Computed values

Q: What does MVS give for Li5Ag3 [Cmmm]?
A: The D(E) averaged from about 0.2 eV below to about 0.2 eV above E<sub>F</sub> is 0.334 states/eV per atom.

Q: What does DFT (PBEsol) give for Ni<sub>3</sub>SnN [No. 221] (+1.5% biaxial strain parallel to (111))?
A: The D(E) averaged from about 0.2 eV below to about 0.2 eV above E<sub>F</sub> is 0.734 states/eV per atom, the strain energy per atom is 3.003 meV/atom and the mean in-plane stress σ<sub>∥</sub> (positive = tensile) is 2.765 GPa.

Q: What does DFT (PBEsol) give for TaF2Cl2 [P2/c] (at 4.5 GPa)?
A: The D(E) averaged from about 0.2 eV below to about 0.2 eV above E<sub>F</sub> is 0.412 states/eV per atom.

Task: estimate the rVV10 result for Zr<sub>3</sub>SSe<sub>3</sub>Te<sub>2</sub> [No. 156].
Answer: D(E) averaged from about 0.2 eV below to about 0.2 eV above E<sub>F</sub> 0.257 states/eV per atom, Voigt–Reuss–Hill shear modulus 19.56 GPa, Hill Young's modulus E<sub>H</sub> 48.89 GPa, elastic stiffness c11 87.18 GPa, elastic stiffness c12 19.68 GPa and elastic stiffness c13 13.54 GPa

Task: estimate the MS-PBEl result for Mo<sub>2</sub>TiSi<sub>3</sub> [No. 38] (-1.5% [010] uniaxial strain).
Answer: D(E) averaged from about 0.2 eV below to about 0.2 eV above E<sub>F</sub> 0.141 states/eV per atom, strain energy per atom 3.423 meV/atom and uniaxial stress σ (positive in tension) -5.008 GPa

Task: estimate the SOGGA11 result for Cu<sub>4</sub>As [No. 87] (-2.4% [110] uniaxial strain).
Answer: D(E) averaged from about 0.2 eV below to about 0.2 eV above E<sub>F</sub> 0.325 states/eV per atom, strain energy per atom 2.139 meV/atom and uniaxial stress σ (positive in tension) -1.752 GPa

Q: What does DFT (PBEsol) give for Ta<sub>3</sub>Pd<sub>2</sub> [No. 139]?
A: The D(E) averaged from about 0.2 eV below to about 0.2 eV above E<sub>F</sub> is 0.681 states/eV per atom, the Voigt–Reuss–Hill shear modulus is 72.60 GPa, the Hill Young's modulus E<sub>H</sub> is 196.2 GPa, the elastic stiffness c11 is 271.0 GPa, the elastic stiffness c12 is 223.8 GPa and the elastic stiffness c13 is 173.1 GPa.

Q: What does HSE06 hybrid DFT give for ScNbW<sub>4</sub> [No. 216]?
A: The D(E) averaged from about 0.2 eV below to about 0.2 eV above E<sub>F</sub> is 0.278 states/eV per atom.